First-principles data

With WC, we obtain for a (100) slab of monoclinic MoRuNi (C2/m) (film thickness 9.3 Å) a vacuum work function of 4.52 eV.
Calculations on a (100) slab of orthorhombic TiNb (Cmmm) (film thickness 4.9 Å) with DFT-PBE yield a vacuum work function of 3.52 eV.
Calculations on a (0001) film of Ru (about 13 Å thick, with Pd for the outermost Ru) with DFT-PBEsol yield a vacuum work function of 5.12 eV.
With DFT (LDA), we obtain for a two-dimensional crystal of monoclinic HfPtSe2Te2 (Pm) (1 ML) (remark: doubtful) a vacuum work function of 5.24 eV.
With rev-vdW-DF2, we obtain for a (001) slab of orthorhombic Ca2Sn (film thickness 14.4 Å) a vacuum work function of 3.35 eV.
With DFT-PBEsol, we obtain for a (111) slab of body-centered cubic K (film thickness 7.6 Å) a vacuum work function of 2.20 eV. As measured, K (Im-3m) has a work function of 2.2 eV (photoelectric).
With DFT-PBE, we obtain for the (010) surface of TaPO (P21/c) (11.4 Å film) a vacuum work function of 4.57 eV.
With DFT-r2SCAN, we obtain for a (10-10) slab of rhombohedral TiCrC2 (R-3m) (film thickness 5.1 Å) (remark: doubtful) a vacuum work function of 4.35 eV.